transition-state theory on RPBE//r²SCAN+rVV10 run on H-terminated Si(110) except at the reaction site, reaction SiH3Cl(g) → SiH2Cl* + H* (dissociative adsorption) at two top atoms that surface each other across a trough (bare Si and bare Si), 1.25 nm² surface cell (remark: r2SCAN+rVV10 missed its lab check on barriers) finished: log10 of the rate of crossing the barrier in s⁻¹ (from the gas at 1 Torr, per free site, 400 °C) = -1.1, log10 of the rate of crossing the barrier in s⁻¹ (from the gas at 1 Torr, per free site, 600 °C) = -0.3, log10 of the rate of crossing the barrier in s⁻¹ (from the gas at 1 Torr, per free site, 800 °C) = 0.4, log10 of the rate of crossing the barrier in s⁻¹ (from the gas at 1 Torr, per free site, 1000 °C) = 0.8
transition-state theory on rev-vdW-DF2//r²SCAN+rVV10 run on α-cristobalite SiO2(101) with 4.9 single silanols per nm², etch step (*O)3SiF + CF4(g) → (*O)2SiF2 + *OCF3 (CF4 breaking the Si-O back bond), 1.63 nm² cell (remark: r2SCAN+rVV10 missed its lab check on barriers) finished: log10 of the rate of crossing the barrier in s⁻¹ (from the gas at 1 Torr, per free site, 25 °C) = -50.4, log10 of the rate of crossing the barrier in s⁻¹ (from the gas at 1 Torr, per free site, 250 °C) = -27.9, log10 of the rate of crossing the barrier in s⁻¹ (from the gas at 1 Torr, per free site, 600 °C) = -15.7, log10 of the rate constant of crossing the barrier in s⁻¹ (from the adsorbed state, 25 °C) = -42.5, log10 of the rate constant of crossing the barrier in s⁻¹ (from the adsorbed state, 250 °C) = -19.2